DFT results

r2SCAN+rVV10 run on 0.5 ML O(3-fold hollow)/Mo(110)-(2×1), F atom (bonded to W; one of 4 alike) of intact adsorbed WF6, coverage 0.89 × 10¹⁴ cm⁻² finished: F-W bond distance = 1.87 Å, z coordinate relative to the highest non-hydrogen atom of the slab without adsorbate = 2.2 Å
r2SCAN+rVV10 run on bare W(110), F atom (bonded to 2 W of the surface) of reacted SF6 (split into FS (on W) and 5 × F (on W)), coverage 0.88 per nm² (remark: other products may be lower) finished: adsorbate–substrate bond distance d(F–W) = 2.11 Å, z coordinate relative to the highest non-hydrogen atom of the slab without adsorbate = 1.6 Å
r2SCAN+rVV10 run on adsorbate-free Ru (0001) facet, F atom (in F3W; bonded to W, and to Ru of the surface; one of 2 alike) of the adsorbed product of the step WF4* → WF3* + F* (earlier: WF6 dissociates at its bond to F, then the fragment gives F to the face), coverage 0.99 × 10¹⁴ cm⁻² (remark: the product may have lower forms) finished: F-W bond distance = 1.96 Å, adsorbate–substrate bond distance d(F–Ru) = 2.22 Å, z coordinate relative to the highest non-hydrogen atom of the slab without adsorbate = 2.2 Å
r2SCAN+rVV10 run on adsorbate-free Al (111) facet, F atom (in F5W; bonded to W, and to Al of the surface; one of 2 alike) of reacted WF6 (split into F5W (on Al) and F (on Al)), coverage 0.91 × 10¹⁴ cm⁻² (remark: other products may be lower) finished: F-W bond distance = 2.29 Å, adsorbate–substrate bond distance d(F–Al) = 1.75 Å, z coordinate relative to the highest non-hydrogen atom of the slab without adsorbate = 2.0 Å
r2SCAN+rVV10 run on amorphous HfO₂ surface at a coverage of 6.7 OH per nm², F atom (bonded to W; accepting an H bond from O; one of 4 alike) of intact adsorbed WF6, coverage 0.84 × 10¹⁴ cm⁻² (remark: one small patch, and a learned potential made the glass; partly dissociated, with a bond stretched by over 18%; a bond of the surface opens) finished: F-W bond distance = 1.94 Å, H···A contact length of the accepted hydrogen bond (D = O) = 1.63 Å, z coordinate relative to the highest non-hydrogen atom of the slab without adsorbate = 0.4 Å
r2SCAN+rVV10 run on clean m-ZrO₂(1̄11), F atom (in F5W; bonded to W; 2.6 Å above the adsorbate-free surface's top heavy atom; one of 2 alike) of reacted WF6 (split into F5W (on O and Zr) and F (on Zr)), coverage 0.75 × 10¹⁴ cm⁻² (remark: other products may be lower) finished: F-W bond distance = 1.86 Å
r2SCAN+rVV10 run on bare α-Al2O3(0001), F atom (bonded to W; one of 4 alike) of intact adsorbed WF6, coverage 0.73 per nm² (remark: partly dissociated, with a bond stretched by over 18%; at best metastable, as a reacted form is lower; a bond of the surface opens) finished: F-W bond distance = 1.85 Å, z coordinate relative to the highest non-hydrogen atom of the slab without adsorbate = 2.7 Å
r2SCAN+rVV10 run on clean C54 TiSi₂(001) surface, F atom (in F4W; bonded to W; one of 2 alike) of reacted WF6 (split into F4W (on Si and Ti), F (on Si and Ti) and F (on Ti)), coverage 0.64 × 10¹⁴ cm⁻² (remark: the thin slab distorts; the surface is metastable, as it has a lower form; other products may be lower) finished: F-W bond distance = 1.88 Å, z coordinate relative to the highest non-hydrogen atom of the slab without adsorbate = 2.7 Å